## tetragonal Fe$_{2}$VF$_{6}$ (P4$_{2}$/mnm)
r²SCAN+U results
calculated minimum direct energy gap: 2.11 eV

## rhombohedral Mn$_{2}$FeNbO$_{6}$ (R3)
r²SCAN+U results
calculated minimum direct energy gap: 1.87 eV

## M-type LuTaO4 (C2/c)
HSE06 results
calculated minimum direct energy gap: 5.91 eV
crystallographic density D$_{x}$: 9.78 g/cm3
E$_{compound}$ − E$_{competing}$ phases: 8 meV/atom
experimental value: LuTaO4 (phase not stated): density 9.75 g/cm³

## orthorhombic CuInS$_{2}$ (Pna2$_{1}$)
HSE06 results
calculated minimum direct energy gap: 1.24 eV
experimental value: CuInS2 (chalcopyrite, I-42d): band gap 1.5 eV (298 K)

## tetragonal CaBeO$_{2}$ (I$\bar{4}$2d)
HSE06 results
calculated minimum direct energy gap: 6.74 eV

## Y2FeO5 (C2)
r²SCAN+U results
calculated minimum direct energy gap: 0.57 eV

## Sr2Bi2O3S2 (C2)
HSE06 results
calculated minimum direct energy gap: 2.59 eV

## As2TeSeS (P1, No. 1)
HSE06 results
calculated minimum direct energy gap: 2.26 eV

## triclinic NbIBr$_{3}$ (P$\bar{1}$)
HSE06 results
calculated minimum direct energy gap: 1.29 eV

## tetragonal K$_{2}$SnSiTe$_{4}$ (I$\bar{4}$2m)
HSE06 results
calculated minimum direct energy gap: 1.82 eV

## monoclinic Tl$_{2}$Sn$_{2}$S$_{5}$ (C2/c)
HSE06 results
calculated minimum direct energy gap: 2.20 eV
experimental value: band gap 1.17 eV

## orthorhombic KScF$_{4}$ (Cmcm)
r2SCAN results
calculated minimum direct energy gap: 7.00 eV

## Ag2HgSI2 (Cmc21)
HSE06 results
calculated minimum direct energy gap: 2.44 eV

## P2OSF4 (P21/m)
r²SCAN+rVV10 results
calculated minimum direct energy gap: 5.14 eV

## SbNH3Cl5 (P1)
r²SCAN+D4 results
calculated minimum direct energy gap: 3.99 eV

## cubic Cs$_{2}$NaAlF$_{6}$ (Fm$\bar{3}$m)
HSE06 results
calculated minimum direct energy gap: 9.08 eV
crystallographic density D$_{x}$: 4.39 g/cm3
E$_{compound}$ − E$_{competing}$ phases: 18 meV/atom

## orthorhombic I$_{3}$Br$_{2}$Cl (Cmcm)
HSE06 results
calculated minimum direct energy gap: 2.47 eV

## tetragonal PbBiO$_{2}$I (P4/mmm)
HSE06 results
calculated minimum direct energy gap: 2.08 eV
crystallographic density D$_{x}$: 8.47 g/cm3

## Ca3Y2Sb4 (P-3m1)
HSE06 results
calculated minimum direct energy gap: 0.96 eV

## rhombohedral PtICl (R$\bar{3}$m)
HSE06 results
calculated minimum direct energy gap: 2.23 eV

## monoclinic NbMoO$_{2}$F$_{4}$ (C2/m)
r²SCAN+U results
calculated minimum direct energy gap: 2.73 eV

## Cs3Rb2Na3Br8 (Pmmm)
r²SCAN+rVV10 results
calculated minimum direct energy gap: 4.12 eV

## Cd(BF4)2 (I4/m)
r²SCAN0 results
calculated minimum direct energy gap: 9.73 eV
crystallographic density D$_{x}$: 3.25 g/cm3
E$_{compound}$ − E$_{competing}$ phases: -55 meV/atom

## orthorhombic SrLaTcN$_{4}$ (Pnma)
HSE06 results
calculated minimum direct energy gap: 2.74 eV